According to RPBE//rev-vdW-DF2, the reaction Ru(acac)3(g) + 3/2 Al(CH3)3(g) → Ru(s) + 3/2 Al(acac)(CH3)2(g) + 15/4 C2H4(g) + 3/2 CO2(g) (acac: acetylacetonate) (remark: this method missed its lab check, putting depositions too far uphill) has a reaction energy (electronic) of -2.32 eV, a reaction free energy ΔG(T = 200 °C, pi = 1 bar for each gas) of -5.50 eV, a reaction free energy ΔG(T = 300 °C, pi = 1 bar for each gas) of -6.11 eV and a reaction free energy ΔG(T = 400 °C, pi = 1 bar for each gas) of -6.72 eV.
According to r2SCAN+rVV10//rev-vdW-DF2, the reaction 3 Ir(EtCp)(cod)(g) + 5/3 Si3H8(g) → Ir3Si5(s) + 3 cyclo[C(CHCH3)CHCHCHCH](g) + 3 CHCCCH(g) + 6 C2H2(g) + 103/6 H2(g) (cod: 1,5-cyclooctadiene) (remark: this method missed its lab check, putting depositions too far uphill) has a reaction energy (electronic) of 28.38 eV, a reaction free energy ΔG(T = 200 °C, pi = 1 bar for each gas) of 7.78 eV, a reaction free energy ΔG(T = 300 °C, pi = 1 bar for each gas) of 4.22 eV and a reaction free energy ΔG(T = 400 °C, pi = 1 bar for each gas) of 0.61 eV.
According to rev-vdW-DF2, the reaction Mo(acac)3(g) + 27/10 SiH4(g) → Mo(s) + 27/10 SiH3OC(CH3)(CHC(CH3)(O))(g) + 3/10 CO2(g) + 6/5 CH4(g) (acac: acetylacetonate) (remark: this method missed its lab check, putting depositions too far uphill) has a reaction energy (electronic) of -1.06 eV, a reaction free energy ΔG(T = 200 °C, pi = 1 bar for each gas) of -1.45 eV, a reaction free energy ΔG(T = 300 °C, pi = 1 bar for each gas) of -1.57 eV and a reaction free energy ΔG(T = 400 °C, pi = 1 bar for each gas) of -1.70 eV.
According to rev-vdW-DF2, the reaction Ti(CH3)Cl3(g) + 21/2 SiH2Cl2(g) → TiSi2(s) + SiCl3CH3(g) + 6 SiHCl3(g) + 3/2 SiCl2(g) + 15/2 H2(g) (remark: this method missed its lab check, putting depositions too far uphill) has a reaction energy (electronic) of 0.36 eV, a reaction free energy ΔG(T = 200 °C, pi = 1 bar for each gas) of -1.80 eV, a reaction free energy ΔG(T = 300 °C, pi = 1 bar for each gas) of -2.18 eV and a reaction free energy ΔG(T = 400 °C, pi = 1 bar for each gas) of -2.58 eV.
At the rev-vdW-DF2 level, the reaction Ti(C6H6)2(g) + 3/2 [AlI3]2(g) + 9/2 H2(g) → Al3Ti(s) + 2 C6H6(g) + 9 HI(g) (remark: this method missed its lab check, putting depositions too far uphill) shows a reaction energy (electronic) of 8.16 eV, a reaction free energy ΔG(T = 200 °C, pi = 1 bar for each gas) of 5.11 eV, a reaction free energy ΔG(T = 300 °C, pi = 1 bar for each gas) of 4.53 eV and a reaction free energy ΔG(T = 400 °C, pi = 1 bar for each gas) of 3.97 eV.
According to optB88-vdW//rev-vdW-DF2, the reaction IrCp(CO)2(g) + 5/8 N2H4(g) → Ir(s) + 3/4 CpH(g) + 5/4 HCN(g) + 2 CO(g) + 7/8 H2(g) (remark: this method missed its lab check, putting depositions too far uphill) has a reaction energy (electronic) of 2.31 eV, a reaction free energy ΔG(T = 200 °C, pi = 1 bar for each gas) of -0.34 eV, a reaction free energy ΔG(T = 300 °C, pi = 1 bar for each gas) of -0.81 eV and a reaction free energy ΔG(T = 400 °C, pi = 1 bar for each gas) of -1.28 eV.
At the optB88-vdW//rev-vdW-DF2 level, the reaction ScCp3(g) + 63/5 Al(CH3)2Cl(g) → Al3Sc(s) + 33/10 AlCp(g) + 63/10 Al(CH3)Cl2(g) + 3/2 H2(g) + 87/5 CH3(g) (remark: this method missed its lab check, putting depositions too far uphill) shows a reaction energy (electronic) of 36.95 eV, a reaction free energy ΔG(T = 200 °C, pi = 1 bar for each gas) of 26.07 eV, a reaction free energy ΔG(T = 300 °C, pi = 1 bar for each gas) of 24.20 eV and a reaction free energy ΔG(T = 400 °C, pi = 1 bar for each gas) of 22.35 eV.
At the rev-vdW-DF2 level, the reaction 2 RuH2(PF3)4(g) + 9 SiH2Cl2(g) → Ru2Si3(s) + 6 SiHCl3(g) + 8 PF3(g) + 8 H2(g) (remark: this method missed its lab check, putting depositions too far uphill) shows a reaction energy (electronic) of 0.45 eV, a reaction free energy ΔG(T = 200 °C, pi = 1 bar for each gas) of -7.10 eV, a reaction free energy ΔG(T = 300 °C, pi = 1 bar for each gas) of -8.50 eV and a reaction free energy ΔG(T = 400 °C, pi = 1 bar for each gas) of -9.89 eV.
According to RPBE//rev-vdW-DF2, the reaction of Mo(PF3)6(g) with 2 SiCl4(g) and 4 H2(g) to give MoSi2(s), 6 PF3(g) and 8 HCl(g) (remark: this method missed its lab check, putting depositions too far uphill) has a reaction energy (electronic) of 5.95 eV, a reaction free energy ΔG(T = 200 °C, pi = 1 bar for each gas) of 0.01 eV, a reaction free energy ΔG(T = 300 °C, pi = 1 bar for each gas) of -1.14 eV and a reaction free energy ΔG(T = 400 °C, pi = 1 bar for each gas) of -2.27 eV.
At the optB88-vdW//rev-vdW-DF2 level, the reaction 1/2 [RhCl(PF3)2]2(g) + 4/3 Al(CH3)3(g) → RhAl(s) + 1/3 AlCl3(g) + 2 PF3(g) + 4 CH3(g) (remark: this method missed its lab check, putting depositions too far uphill) shows a reaction energy (electronic) of 5.10 eV, a reaction free energy ΔG(T = 200 °C, pi = 1 bar for each gas) of 1.58 eV, a reaction free energy ΔG(T = 300 °C, pi = 1 bar for each gas) of 0.95 eV and a reaction free energy ΔG(T = 400 °C, pi = 1 bar for each gas) of 0.33 eV.
At the optB88-vdW//rev-vdW-DF2 level, the reaction Rh(C2H4)2Cp(g) + 9/2 N2H4(g) → Rh(s) + 9 HCN(g) + 11 H2(g) (remark: this method missed its lab check, putting depositions too far uphill) shows a reaction energy (electronic) of 9.04 eV, a reaction free energy ΔG(T = 200 °C, pi = 1 bar for each gas) of -3.45 eV, a reaction free energy ΔG(T = 300 °C, pi = 1 bar for each gas) of -5.45 eV and a reaction free energy ΔG(T = 400 °C, pi = 1 bar for each gas) of -7.48 eV.
At the RPBE//rev-vdW-DF2 level, the reaction TaCp(CO)4(g) + Si2H6(g) → TaSi2(s) + 5/2 C2H4(g) + 4 CO(g) + 1/2 H2(g) (remark: this method missed its lab check, putting depositions too far uphill) shows a reaction energy (electronic) of 1.46 eV, a reaction free energy ΔG(T = 200 °C, pi = 1 bar for each gas) of -1.89 eV, a reaction free energy ΔG(T = 300 °C, pi = 1 bar for each gas) of -2.59 eV and a reaction free energy ΔG(T = 400 °C, pi = 1 bar for each gas) of -3.28 eV.